When an In atom (with a share of the trapped electrons; neighbours O at 2.07, 2.21, 2.29 and 2.32 Å; nearest metal Zn at 2.80 Å; 1.55 Å from the defect) at an O vacancy (charge 0; the missing O was bonded to 2 In and 2 Zn; nearest metals In at 1.6 Å, In at 1.9 Å, Zn at 2.4 Å, Zn at 3.1 Å and Ga at 3.6 Å) in InGaZnO₄ in a low-density amorphous state at 5.53 g/cm³ is calculated with LAK ΔSCF on r²SCAN geometries (remark: not checked against measurements; a learned potential made the glass), the In 3d binding energy relative to the average for indium in the defect-free film is -0.51 eV.

We ran HSE06 ΔSCF on r²SCAN geometries on the nearest metal to an H on metal at interstitial H (charge -1) in amorphous In-Ga-Zn oxide (In:Ga:Zn = 2:1:1) (remark: not checked against measurements; a learned potential made the glass; without the cell's charged background, about 0.2 eV higher per unit of positive charge; some sites include a lasting rearrangement of the glass; most sites probably have a lower form) and found that its lowest In 3d binding energy shift among 10 In sites with respect to the In average in the defect-free film is -0.57 eV, its shift in In 3d core-electron binding energy (ΔCEBE) from the In average of the film without defects, maximum of 10 indium sites is 0.28 eV, its ΔBE(In 3d) vs. the defect-free film's In mean, avg. of the 3 sites bonded to 4 O + 1 H is -0.33 eV, its ΔBE(In 3d) vs. the defect-free film's In mean, avg. of the 6 sites bonded to 5 O + 1 H is -0.19 eV, its ΔEB(Zn 2p) relative to the Zn average in the defect-free film (mean of 10 sites where the atom is Zn) is -0.12 eV and its lowest Zn 2p binding energy shift among 10 Zn sites with respect to the Zn average in the defect-free film is -0.56 eV.

When Pd on In's site in bixbyite In2O3 (Ia-3) (charge +1, on the In site with 6 O at 2.18 Å, atom: In with 6 O at 2.11 to 2.22 Å, 3.8 Å from the defect) is calculated with r²SCAN ΔSCF (remark: such values missed their lab check, which had only other elements), the In 3d core-level shift relative to the same site in the perfect crystal is 0.33 eV, the ΔEB(In 3d) relative to the perfect-crystal In site average is 0.35 eV, the initial-state contribution to the In 3d core-level shift relative to the same site in the perfect crystal is 0.38 eV and the screening contribution to the In 3d binding-energy shift with respect to the corresponding site in the pristine crystal is -0.05 eV.

When an In atom (with a share of the trapped electrons; neighbours O at 2.13, 2.22 and 2.32 Å; nearest metal In at 2.77 Å; 4.4 Å from the defect) at interstitial H (charge -1; as a hydroxyl; nearest metals In at 2.5 Å, In at 2.7 Å, Ga at 2.8 Å, In at 2.8 Å and In at 2.9 Å) in non-crystalline In–Ga–Zn oxide with [In]:[Ga]:[Zn] = 2:2:1 is calculated with HSE06 ΔSCF on r²SCAN geometries (remark: not checked against measurements; a learned potential made the glass; metals trap two of the electrons, and in HSE06 such forms are almost never as stable as charge +1; without the cell's charged background, about 0.2 eV higher per unit of positive charge), the In 3d binding energy relative to the average for indium in the defect-free film is -0.04 eV.

When an In atom (with a share of the trapped electrons; neighbours O at 2.18, 2.21, 2.27, 2.35 and 2.41 Å; nearest metal Zn at 2.71 Å; 2.0 Å from the defect) at an O vacancy (charge 0; the missing O was bonded to 2 In and 3 Zn; nearest metals Zn at 1.7 Å, In at 2.0 Å, Zn at 2.2 Å, Zn at 2.6 Å and In at 2.6 Å) in amorphous In-Zn-O with In:Zn = 1:1 is calculated with r²SCAN ΔSCF (remark: not checked against measurements; a learned potential made the glass), the In 3d binding energy relative to the average for indium in the defect-free film is -0.34 eV.

When an In atom (with a share of the trapped electrons; neighbours O at 2.18, 2.19, 2.20 and 2.30 Å; nearest metal In at 3.03 Å; 1.41 Å from the defect) at an O vacancy holding one H (charge -1; as H on metal; the missing O was bonded to 1 In, 1 Ga and 2 Zn; nearest metals In at 1.4 Å, In at 2.1 Å, In at 2.1 Å, Zn at 3.0 Å and Ga at 3.4 Å) in amorphous In-Ga-Zn oxide (In:Ga:Zn = 4:2:3) is calculated with HSE06 ΔSCF on r²SCAN geometries (remark: not checked against measurements; a learned potential made the glass; metals trap two of the electrons, and in HSE06 such forms are almost never as stable as charge +1; without the cell's charged background, about 0.2 eV higher per unit of positive charge), the In 3d binding energy relative to the average for indium in the defect-free film is -0.43 eV.

We ran r²SCAN ΔSCF on HSE06 geometries on an In atom (bonded to 6 O at 2.06 to 2.34 Å; 5.2 Å into the amorphous InGa3Zn2O8 from the interface) in a stack of a-Al₂O₃/a-InGa₃Zn₂O₈ stack (remark: atoms' shifts narrowly missed their lab check; one small model of the interface) and found that its ΔEB(In 3d) referenced to the average line position inside the a-InGa₃Zn₂O₈ layer is -0.34 eV.

When an In atom (with a share of the trapped electrons; neighbours O at 2.15, 2.21, 2.24, 2.27 and 2.42 Å; nearest metal In at 3.20 Å; 1.81 Å from the defect) at an O vacancy (charge 0; the missing O was bonded to 3 In; nearest metals In at 1.8 Å, In at 1.8 Å, In at 3.0 Å, In at 3.2 Å and In at 3.5 Å) in non-crystalline In–Ga–Zn oxide with [In]:[Ga]:[Zn] = 10:1:1 is calculated with HSE06 ΔSCF on r²SCAN geometries (remark: not checked against measurements; a learned potential made the glass), the In 3d binding energy relative to the average for indium in the defect-free film is -0.27 eV.